Formula, Space group, System, observed, Theory, Remark, Result
Ga2AlPAs2(010) surface, #44, film thickness 5.9 Å, -, PBEsol+D3, -, calculated smallest direct gap 0.652 eV
CsCl-type BeNi, -, -, -, SevenNet-l3i5 (machine-learned potential), -, ΔEf -0.50 eV/atom
B2 cobalt monosilicide, -, -, "CoSi (P213): formation enthalpy -100.42 kJ/mol, or -0.52039 eV/atom", LDA, doubtful: it includes the strain energy of another functional's geometry, ΔEf -0.55 eV/atom
Ga2Al2SiO8, #12, -, -, PBEsol, -, V/N 9.9 A^3/atom
Si4GeSn3, #160, -, -, PBEsol, -, DOS near EF (about ±0.4 eV) 0.147 states/eV per atom
diamond-cubic germanium(311) surface, -, "7.0 Å slab, dangling bonds saturated with H", -, PBE, -, ionization energy 4.95 eV
Fe6Co3PdNi2, #65, -, -, SevenNet-l3i5 (machine-learned potential), -, bulk modulus K 205 GPa
W2Mo2Te5Se3, #8, -, -, PBE+D3(BJ), -, lattice constant a 27.53 Å; b-axis lattice constant 3.414 Å; length of lattice vector c 5.894 Å; lattice parameter β (conventional cell) 101.3 deg
NbWTa2S6Se2, Pm, -, -, PBE+D3(BJ), -, crystal density 7.141 g/cc; avg. NN distance rNN 2.462 Å; lattice constant a 5.706 Å; b-axis lattice constant 3.292 Å; length of lattice vector c 12.24 Å; lattice parameter β (conventional cell) 90.03 deg
InAlO3(010) surface, #9, film thickness 6.1 Å, -, RPBE, doubtful: it includes the strain energy of another functional's geometry, γ_surf 1.08 J/m^2
costibite CoSbS, Pmn21, "Mn substituting for Co, 1 in 8", -, r2SCAN, doubtful: it includes the strain energy of another functional's geometry, substitution energy 0.44 eV
NaLaSn2O6, #121, -, -, r2SCAN, -, ΔEf -2.37 eV/atom
CuAgCd, Cmcm, -, -, r2SCAN, doubtful: it includes the strain energy of another functional's geometry, "E_mix (ref. Cu2Cd and Ag2Cd, both P63/mmc) 33.05 meV atom⁻¹"
Mg2CdZn2O5, #8, -, -, SevenNet-0 (machine-learned potential), -, ΔEf -1.84 eV/atom
ThCr2Si2-type LaPd2As2(100) surface, -, film thickness 8.5 Å, "bulk LaPd2As2 (ThCr2Si2 type, collapsed tetragonal, I4/mmm): band gap 0 eV (a metal, no gap)", r2SCAN+SOC, -, calculated band-gap energy 0.00 eV
MgPb3I8, #10, -, -, PBE+D3(BJ), -, hole conductivity effective mass (directional harmonic mean) 1.020 m₀